DFT results

According to HSE06//r²SCAN+rVV10, the reaction Cl(surface) + 1/2 F2(g) → F(surface) + 1/2 Cl2(g) on Ge(100)-(2×1), with one Cl on each dimer atom, after replacing 4.7 Cl per nm² by F (1.28 nm² cell) (remark: r2SCAN+rVV10 missed its lab check on metals) has a mean reaction energy (from zero up to this coverage) of -1.59 eV.
At the r²SCAN+rVV10 level, the reaction O(surface) + 2 HF(g) → 2 F(surface) + H2O(g) on fluorinated monoclinic HfO2(001) surface bearing 7.6 bridging F/nm², after 5.7 O/nm² were each substituted by 2 F (simulation cell with a 1.05 nm² cross-section parallel to the surface) (remark: not checked against measurements; the starting surface has a lower form) shows a mean reaction energy (from zero up to this coverage) of -1.59 eV and a mean reaction energy (from 3.8 per nm² up to this coverage) of -1.06 eV.
At the HSE06//r²SCAN+rVV10 level, the reaction H(surface) + 1/2 I2(g) → I(surface) + 1/2 H2(g) on H-terminated Si(110) (one H per top Si atom) with 4.8 H per nm² replaced by I (simulation cell with a 1.25 nm² cross-section parallel to the surface) (remark: r2SCAN+rVV10 missed its lab check on metals) shows a mean reaction energy (from zero up to this coverage) of -0.56 eV.
According to RPBE//r²SCAN+rVV10, the reaction F(g) → F(surface) on (100) face of cubic TaN carrying 2.6 adsorbed fluorine atoms per nm², with no adsorbates beforehand (simulation cell with a 0.77 nm² cross-section parallel to the surface) (remark: not checked against measurements; the starting surface has a lower form) has a mean reaction energy (from zero up to this coverage) of -5.30 eV.
According to RPBE//r²SCAN+rVV10, the reaction H(surface) + HBr(g) → Br(surface) + H2(g) on H-covered 4H-SiC(0001) face (H:Si = 1:1 in the top layer) after 9.2 H per nm² are replaced by Br (simulation cell with a 0.98 nm² cross-section parallel to the surface) (remark: r2SCAN+rVV10 missed its lab check on metals; a rebuilt layer, which a real surface needn't reach; on the hexagonally stacked one of this polytype's two terraces) has a mean reaction energy (from zero up to this coverage) of 0.18 eV and a mean reaction energy (from 6.1 per nm² up to this coverage) of 1.13 eV.
At the rev-vdW-DF2//r²SCAN+rVV10 level, the reaction O(surface) + 1/2 S2(g) → S(surface) + 1/2 O2(g) on rearranged form of bare monoclinic ZrO2(001), after replacing 8.4 O per nm² by S (simulation cell with a 1.07 nm² cross-section parallel to the surface) (remark: not checked against measurements; a rebuilt layer, which a real surface needn't reach) shows a mean reaction energy (from zero up to this coverage) of 1.88 eV.
At the r²SCAN+rVV10 level, the reaction F(g) → F(surface) on silver (111) surface, bare before adsorption, with 27.8 × 10¹⁴ F atoms/cm² adsorbed (simulation cell with a 0.86 nm² cross-section parallel to the surface) (remark: this method missed its lab check; a rebuilt layer, which a real surface needn't reach) shows a mean reaction energy (from zero up to this coverage) of -3.39 eV.
According to RPBE//r²SCAN+rVV10, the reaction H(g) → H(surface) on initially bare InP(110), after adsorbing 10.9 H per nm² (1.47 nm² cell) (remark: r2SCAN+rVV10 missed its lab check on metals; a rebuilt layer, which a real surface needn't reach) has a mean reaction energy (from zero up to this coverage) of -2.27 eV.